{"formula": "CH3C(CH2)CH3* → CH3C(CH2)CH2* + H* on Mo(110)", "xc": "RPBE//rev-vdW-DF2", "energy barrier for the surface reaction from the adsorbed initial state [eV]": 0.47, "apparent activation barrier, referenced to the gas-phase reactant [eV]": 0.10}
{"formula": "BNB* → BN* + B* on Ru(0001)", "xc": "rev-vdW-DF2", "remark": "this method missed its lab check", "energy barrier for the surface reaction from the adsorbed initial state [eV]": 1.63}